DFT results

Task: estimate the DFT (LDA) result for PbP2Te4 [R-3m].
Answer: E_f 0.02 eV per atom

Task: estimate the DFT-r2SCAN result for Sr2ZnAsBi [P21/m].
Answer: E_f -0.99 eV per atom

Task: estimate the DFT-r2SCAN result for Pb5SnSe3Te3 [P3m1].
Answer: E_f -0.54 eV per atom

Q: What does DFT-r2SCAN give for NaAgCaPbCl6 [R3]?
A: The E_f is -1.77 eV per atom.

Task: estimate the DFT-PBEsol result for In3PAsBi [Imm2].
Answer: E_f -0.06 eV per atom

Q: What does DFT-PBEsol give for Al3N2As [Cm]?
A: The E_f is -0.72 eV per atom.

Task: estimate the WC result for spinel magnesium indium selenide (remark: doubtful: it includes the strain energy of another functional's geometry).
Answer: E_f -0.71 eV per atom

Task: estimate the DFT (LDA) result for CuNbF6 (copper niobium fluoride) [Fm-3m].
Answer: E_f -2.80 eV per atom

Task: estimate the MACE-MPA-0 (machine-learned potential) result for SnZn3SSe3 [P3m1].
Answer: E_f -0.60 eV per atom

Q: What does PBEsol+D3 give for CsRb2Au3As2 [R-3m] (remark: doubtful: it includes the strain energy of another functional's geometry)?
A: The E_f is -0.39 eV per atom.

Task: estimate the DFT-r2SCAN result for ordered CuSnAs1.5Sb0.5 [C2].
Answer: E_f -0.02 eV per atom

Task: estimate the PET-MAD-S 1.6 (machine-learned potential) result for SrAu2SiS3Se [P1].
Answer: E_f -0.92 eV per atom

Task: estimate the MS1 result for SnAs (tin arsenide) [C2/m] (remark: doubtful: it includes the strain energy of another functional's geometry).
Answer: E_f -0.04 eV per atom

Task: estimate the DFT-PBEsol result for InAl4N2P3 [R3m].
Answer: E_f -0.49 eV per atom

Task: estimate the WC result for MgGeN2 [R-3m] (remark: doubtful: it includes the strain energy of another functional's geometry).
Answer: E_f -0.48 eV per atom

Q: What does SCAN give for LaNiCuSi (lanthanum nickel copper silicide) [P-6m2] (remark: doubtful: it includes the strain energy of another functional's geometry)?
A: The E_f is -0.54 eV per atom.

Task: estimate the PET-MAD-S 1.6 (machine-learned potential) result for Y3CuZrS7 [P63mc].
Answer: E_f -1.98 eV per atom

Q: What does DFT-r2SCAN give for Rb2PdTeSe [Imm2]?
A: The E_f is -0.99 eV per atom.

Q: What does DFT-r2SCAN give for K2RbScI6 (potassium rubidium scandium iodide) [R3]?
A: The E_f is -1.73 eV per atom.

Task: estimate the PET-MAD-S 1.6 (machine-learned potential) result for MgPbSn2Te4 [P2/m].
Answer: E_f -0.49 eV per atom

Task: estimate the DFT-PBEsol result for Al6N2P3As [P3m1].
Answer: E_f -0.54 eV per atom

Task: estimate the DFT (LDA) result for ordered Ba0.5Sr0.5Zn2O3 [C2/m].
Answer: E_f -2.11 eV per atom

Task: estimate the DFT-HSE06 result for intermetallic W3Co [Pm-3n] (remark: doubtful: it includes the strain energy of another functional's geometry).
Answer: E_f 0.24 eV per atom

Task: estimate the DFT-HSE06 result for GaAl3InBAs6 [Cm].
Answer: E_f -0.33 eV per atom

Task: estimate the N12 result for ScAsSe3 [P21/m] (remark: doubtful: it includes the strain energy of another functional's geometry).
Answer: E_f -0.79 eV per atom

Task: estimate the DFT-HSE06 result for ZrTa2C [P63/mmc].
Answer: E_f -0.43 eV per atom

Task: estimate the DFT-PBEsol result for Fr2AgAu5S4 [P-1].
Answer: E_f -0.43 eV per atom

Q: What does DFT-PBEsol give for Ni2Ag2SnSb (nickel silver tin antimonide) [P4mm]?
A: The E_f is 0.00 eV per atom.

Q: What does optB88-vdW give for Ba3Fe2S6 (barium iron sulfide) [I4/mmm] (remark: not the ground state; doubtful: it includes the strain energy of another functional's geometry)?
A: The E_f is -1.49 eV per atom.

Q: What does rSCAN give for hexagonal palladium silicide?
A: The E_f is -0.68 eV per atom.
As measured, it has a formation enthalpy of -240.2 kJ/mol.

Q: What does TM give for intermetallic Y2Cu2Ga [Cmmm] (remark: doubtful: it includes the strain energy of another functional's geometry)?
A: The E_f is -0.38 eV per atom.

Q: What does SG4 give for ordered Hf0.5Zr0.5Se1.75Te0.25 [Pm] (remark: doubtful: it includes the strain energy of another functional's geometry)?
A: The E_f is -1.26 eV per atom.